{"compound": "bare monoclinic HfO2(-111)", "system": "one impact of a neutral 5 eV O atom, incident along the normal, on a line that passes 0.80 Å from O 1.2 Å below the top and 1.59 Å from Hf 1.2 Å below the top, slab at 0 K, depths below the host's highest atom, negative above it", "method": "r²SCAN molecular dynamics", "remark": "the total energy wasn't well conserved; one trajectory, not a mean", "slab kinetic energy at 46.1 fs [eV]": 3.10, "slab kinetic energy at 70.5 fs [eV]": 2.88, "slab kinetic energy at 94.2 fs [eV]": 2.01, "slab kinetic energy at 133 fs [eV]": 3.31, "slab kinetic energy at 201.3 fs [eV]": 2.77, "slab kinetic energy at 237 fs [eV]": 3.36}